the gas-phase reaction [Be(NEtMe)2]2 → 2 Be(NEtMe)2 / a collision-limit estimate on ωB97M-V//PBE0-D3(BJ) (remark: not checked against measurements) / log10 of an upper bound on the high-pressure rate constant in s⁻¹ (200 °C) -2.8 / log10 of an upper bound on the high-pressure rate constant in s⁻¹ (300 °C) 1.4 / log10 of an upper bound on the high-pressure rate constant in s⁻¹ (400 °C) 4.3
gas-phase reaction AlMe3(PH3) → AlMe3 + PH3 / a collision-limit estimate on PBE0-D3(BJ) (remark: not checked against measurements) / log10 of an upper bound on the high-pressure rate constant in s⁻¹ (200 °C) 12.1 / log10 of an upper bound on the high-pressure rate constant in s⁻¹ (300 °C) 12.9
gas-phase reaction MoF3(OH)2 → MoF2(OH)2 + F / a collision-limit estimate on ωB97M(2)//PBE0-D3(BJ) (remark: not checked against measurements) / log10 of an upper bound on the high-pressure rate constant in s⁻¹ (200 °C) -30.0 / log10 of an upper bound on the high-pressure rate constant in s⁻¹ (300 °C) -21.7 / log10 of an upper bound on the high-pressure rate constant in s⁻¹ (400 °C) -15.9
gas-phase reaction [ZnHF]2 → 2 ZnHF / a collision-limit estimate on PBE0-D3(BJ) (remark: not checked against measurements) / log10 of an upper bound on the high-pressure rate constant in s⁻¹ (200 °C) 3.5 / log10 of an upper bound on the high-pressure rate constant in s⁻¹ (300 °C) 5.7 / log10 of an upper bound on the high-pressure rate constant in s⁻¹ (400 °C) 7.3
gas-phase reaction Ir(MeCp)(C4H6) → Ir(MeCp) + butadiene, C4H6: butadiene / a collision-limit estimate on ωB97M-V//PBE0-D3(BJ) (remark: not checked against measurements) / log10 of an upper bound on the high-pressure rate constant in s⁻¹ (200 °C) -28.8 / log10 of an upper bound on the high-pressure rate constant in s⁻¹ (300 °C) -20.1 / log10 of an upper bound on the high-pressure rate constant in s⁻¹ (400 °C) -13.9
gas-phase reaction Hf(SiCl3)Cl3 → HfCl3 + SiCl3 / a collision-limit estimate on r2SCAN-D4//PBE0-D3(BJ) (remark: not checked against measurements) / log10 of an upper bound on the high-pressure rate constant in s⁻¹ (200 °C) -7.8 / log10 of an upper bound on the high-pressure rate constant in s⁻¹ (300 °C) -3.0 / log10 of an upper bound on the high-pressure rate constant in s⁻¹ (400 °C) 0.4
gas-phase reaction [ZnH(OMe)]2 → 2 ZnH(OMe) / a collision-limit estimate on ωB97M(2)//PBE0-D3(BJ) (remark: not checked against measurements) / log10 of an upper bound on the high-pressure rate constant in s⁻¹ (200 °C) -1.4 / log10 of an upper bound on the high-pressure rate constant in s⁻¹ (300 °C) 1.8 / log10 of an upper bound on the high-pressure rate constant in s⁻¹ (400 °C) 4.1
gas-phase reaction AlH3(CO) → AlH3 + CO / a collision-limit estimate on ωB97M(2)//PBE0-D3(BJ) (remark: not checked against measurements) / log10 of an upper bound on the high-pressure rate constant in s⁻¹ (200 °C) 11.8 / log10 of an upper bound on the high-pressure rate constant in s⁻¹ (300 °C) 12.5 / log10 of an upper bound on the high-pressure rate constant in s⁻¹ (400 °C) 13.0
gas-phase reaction TiH4 → TiH3 + H / a collision-limit estimate on PBE0-D3(BJ) (remark: not checked against measurements) / log10 of an upper bound on the high-pressure rate constant in s⁻¹ (200 °C) -7.0 / log10 of an upper bound on the high-pressure rate constant in s⁻¹ (300 °C) -2.8 / log10 of an upper bound on the high-pressure rate constant in s⁻¹ (400 °C) 0.1
gas-phase reaction W(vinyl)Cl5 → WCl5 + vinyl / a collision-limit estimate on ωB97M(2)//PBE0-D3(BJ) (remark: not checked against measurements; spin-orbit coupling is treated only roughly) / log10 of an upper bound on the high-pressure rate constant in s⁻¹ (200 °C) 3.3 / log10 of an upper bound on the high-pressure rate constant in s⁻¹ (300 °C) 6.0 / log10 of an upper bound on the high-pressure rate constant in s⁻¹ (400 °C) 7.9
the gas-phase reaction In(tfac)3 → In(tfac)2 + tfac, tfac: trifluoroacetylacetonato / a collision-limit estimate on r2SCAN-D4//PBE0-D3(BJ) (remark: not checked against measurements) / log10 of an upper bound on the high-pressure rate constant in s⁻¹ (200 °C) -19.5 / log10 of an upper bound on the high-pressure rate constant in s⁻¹ (300 °C) -12.4 / log10 of an upper bound on the high-pressure rate constant in s⁻¹ (400 °C) -7.4
gas-phase reaction PMe2(nPr) → PMe2 + nPr / a collision-limit estimate on r2SCAN-D4//PBE0-D3(BJ) (remark: not checked against measurements) / log10 of an upper bound on the high-pressure rate constant in s⁻¹ (200 °C) -9.8 / log10 of an upper bound on the high-pressure rate constant in s⁻¹ (300 °C) -4.6 / log10 of an upper bound on the high-pressure rate constant in s⁻¹ (400 °C) -1.0
gas-phase reaction Ru(hfac)2 → Ru(hfac) + hfac, hfac: hexafluoroacetylacetonato / a collision-limit estimate on ωB97M(2)//PBE0-D3(BJ) (remark: not checked against measurements; a ground state's spin is unsure) / log10 of an upper bound on the high-pressure rate constant in s⁻¹ (200 °C) -28.6 / log10 of an upper bound on the high-pressure rate constant in s⁻¹ (300 °C) -19.8 / log10 of an upper bound on the high-pressure rate constant in s⁻¹ (400 °C) -13.6
gas-phase reaction MoF5(OMe) → MoF5 + OMe / a collision-limit estimate on CCSD(T)//PBE0-D3(BJ) (remark: not checked against measurements) / log10 of an upper bound on the high-pressure rate constant in s⁻¹ (200 °C) -10.3 / log10 of an upper bound on the high-pressure rate constant in s⁻¹ (300 °C) -5.1 / log10 of an upper bound on the high-pressure rate constant in s⁻¹ (400 °C) -1.5
gas-phase reaction HfFCl3 → HfCl3 + F / a collision-limit estimate on PBE0-D3(BJ) (remark: not checked against measurements) / log10 of an upper bound on the high-pressure rate constant in s⁻¹ (200 °C) -54.2 / log10 of an upper bound on the high-pressure rate constant in s⁻¹ (300 °C) -41.8 / log10 of an upper bound on the high-pressure rate constant in s⁻¹ (400 °C) -33.1
the gas-phase reaction SiH3Br → SiH3 + Br / a collision-limit estimate on ωB97M-V//PBE0-D3(BJ) (remark: not checked against measurements) / log10 of an upper bound on the high-pressure rate constant in s⁻¹ (200 °C) -25.4 / log10 of an upper bound on the high-pressure rate constant in s⁻¹ (300 °C) -18.1 / log10 of an upper bound on the high-pressure rate constant in s⁻¹ (400 °C) -12.9
the gas-phase reaction Si(NMe2)3(NEtMe) → Si(NMe2)2(NEtMe) + NMe2 / a collision-limit estimate on PBE0-D3(BJ) (remark: not checked against measurements) / log10 of an upper bound on the high-pressure rate constant in s⁻¹ (200 °C) -22.1 / log10 of an upper bound on the high-pressure rate constant in s⁻¹ (300 °C) -14.6 / log10 of an upper bound on the high-pressure rate constant in s⁻¹ (400 °C) -9.4
gas-phase reaction AgEt → Ag + Et / a collision-limit estimate on CCSD(T)//PBE0-D3(BJ) (remark: not checked against measurements) / log10 of an upper bound on the high-pressure rate constant in s⁻¹ (200 °C) -1.8 / log10 of an upper bound on the high-pressure rate constant in s⁻¹ (300 °C) 1.4 / log10 of an upper bound on the high-pressure rate constant in s⁻¹ (400 °C) 3.7
gas-phase reaction GeMe3(SH) → GeMe3 + SH / a collision-limit estimate on PBE0-D3(BJ) (remark: not checked against measurements) / log10 of an upper bound on the high-pressure rate constant in s⁻¹ (200 °C) -20.7 / log10 of an upper bound on the high-pressure rate constant in s⁻¹ (300 °C) -14.1 / log10 of an upper bound on the high-pressure rate constant in s⁻¹ (400 °C) -9.4
gas-phase reaction ZnMe(OiPr) → Zn(OiPr) + Me / a collision-limit estimate on ωB97M-V//PBE0-D3(BJ) (remark: not checked against measurements) / log10 of an upper bound on the high-pressure rate constant in s⁻¹ (200 °C) -17.4 / log10 of an upper bound on the high-pressure rate constant in s⁻¹ (300 °C) -11.2 / log10 of an upper bound on the high-pressure rate constant in s⁻¹ (400 °C) -6.9
gas-phase reaction [AlCl2(OtBu)]2 → 2 AlCl2(OtBu) / a collision-limit estimate on ωB97M-V//PBE0-D3(BJ) (remark: not checked against measurements) / log10 of an upper bound on the high-pressure rate constant in s⁻¹ (200 °C) -13.4 / log10 of an upper bound on the high-pressure rate constant in s⁻¹ (300 °C) -7.4 / log10 of an upper bound on the high-pressure rate constant in s⁻¹ (400 °C) -3.2
the gas-phase reaction Ta(OtBu)5 → Ta(OtBu)4 + OtBu / a collision-limit estimate on r2SCAN-D4//PBE0-D3(BJ) (remark: not checked against measurements) / log10 of an upper bound on the high-pressure rate constant in s⁻¹ (200 °C) -21.5 / log10 of an upper bound on the high-pressure rate constant in s⁻¹ (300 °C) -13.9 / log10 of an upper bound on the high-pressure rate constant in s⁻¹ (400 °C) -8.5
gas-phase reaction SeCl(NHtBu) → SeCl + NHtBu / a collision-limit estimate on CCSD(T)//PBE0-D3(BJ) (remark: not checked against measurements) / log10 of an upper bound on the high-pressure rate constant in s⁻¹ (200 °C) -9.0 / log10 of an upper bound on the high-pressure rate constant in s⁻¹ (300 °C) -4.2 / log10 of an upper bound on the high-pressure rate constant in s⁻¹ (400 °C) -0.8
gas-phase reaction Sr(acac)2 → Sr(acac) + acac, acac: acetylacetonato / a collision-limit estimate on r2SCAN-D4//PBE0-D3(BJ) (remark: not checked against measurements) / log10 of an upper bound on the high-pressure rate constant in s⁻¹ (200 °C) -32.6 / log10 of an upper bound on the high-pressure rate constant in s⁻¹ (300 °C) -23.3 / log10 of an upper bound on the high-pressure rate constant in s⁻¹ (400 °C) -16.8